{"formula": "tetragonal Sc5ZrIr4", "sg": "P4/mmm", "xc": "DFT-r2SCAN", "average Bader volume of Sc [Å^3]": 10.3, "average Bader volume of Zr [Å^3]": 29.3, "average Bader volume of Ir [Å^3]": 24.8}
{"formula": "trigonal BiHfIrO6", "sg": "P-31c", "xc": "DFT-r2SCAN", "average Bader volume of Bi [Å^3]": 17.7, "average Bader volume of Hf [Å^3]": 10.0, "average Bader volume of Ir [Å^3]": 11.5, "average Bader volume of O [Å^3]": 13.6}
{"formula": "rhombohedral ScPuSe2", "sg": "R-3m", "xc": "DFT-r2SCAN", "average Bader volume of Sc [Å^3]": 11.4, "average Bader volume of Pu [Å^3]": 22.6, "average Bader volume of Se [Å^3]": 28.7}
{"formula": "triclinic AgNb2F12", "sg": "P-1", "xc": "r²SCAN+rVV10", "average Bader volume of Ag [Å^3]": 14.9, "average Bader volume of Nb [Å^3]": 8.6, "average Bader volume of F [Å^3]": 14.7}
{"formula": "hexagonal hafnium trichloride (HfCl3)", "sg": "P63/mcm", "xc": "r²SCAN+rVV10", "average Bader volume of Hf [Å^3]": 12.7, "average Bader volume of Cl [Å^3]": 29.8}
{"formula": "monoclinic HfGe2F8", "sg": "C2/m", "xc": "r²SCAN+rVV10", "average Bader volume of Hf [Å^3]": 9.8, "average Bader volume of Ge [Å^3]": 17.1, "average Bader volume of F [Å^3]": 15.0}
{"formula": "monoclinic La2Rh2Ga3", "sg": "C2/m", "xc": "DFT-r2SCAN", "average Bader volume of La [Å^3]": 22.7, "average Bader volume of Rh [Å^3]": 21.6, "average Bader volume of Ga [Å^3]": 18.3}
{"formula": "Ni2FeS4", "sg": "Fd-3m", "xc": "DFT-r2SCAN", "average Bader volume of Ni [Å^3]": 9.6, "average Bader volume of Fe [Å^3]": 12.2, "average Bader volume of S [Å^3]": 20.1}
{"formula": "β-plutonium sesquioxide", "xc": "r²SCAN+U", "average Bader volume of Pu [Å^3]": 18.1, "average Bader volume of O [Å^3]": 13.1}
{"formula": "rhombohedral CaVO2", "sg": "R-3m", "xc": "r²SCAN+U", "average Bader volume of Ca [Å^3]": 10.8, "average Bader volume of V [Å^3]": 10.2, "average Bader volume of O [Å^3]": 12.7}
{"formula": "monoclinic CrRhSe4", "sg": "C2/m", "xc": "r²SCAN+rVV10", "average Bader volume of Cr [Å^3]": 10.2, "average Bader volume of Rh [Å^3]": 15.1, "average Bader volume of Se [Å^3]": 23.4}
{"formula": "tetragonal MgAu5Ga", "sg": "P4/mmm", "xc": "DFT-r2SCAN", "average Bader volume of Mg [Å^3]": 5.7, "average Bader volume of Au [Å^3]": 21.7, "average Bader volume of Ga [Å^3]": 11.3}